With PBEsol, we obtain for the (10-10) face of Ca3NiAl3Si2 (P-62m) (11.8 Å thick film) a work function φ of 3.06 eV.
With rev-vdW-DF2, we obtain for a S(Se) center (next to 2 Ti and 1 Zr) in a sheet of ordered Hf0.25Zr0.25Ti0.5Se2 (1 in every 32 substituted) a work function φ of 5.51 eV.
With r²SCAN, we obtain for the (001) face of Zr2MoSi6 (C222) (20.0 Å thick film) a work function φ of 3.31 eV.
With HSE06, we obtain for the (110) face of La3GaO (P4/mmm) (5.3 Å thick film) a work function φ of 2.73 eV.